Calculated properties

crystal	symmetry	case	theory	remark	nearest-neighbor Li-Te distance (charge state -1) [angstrom]
ordered Mg$_{0.75}$Cd$_{0.25}$Te	No. 215	Li$_\text{i}$, alloy with an ordered atomic arrangement	DD-RSH-CAM	the guest may have taken a host atom's site; this charge state isn't settled	2.65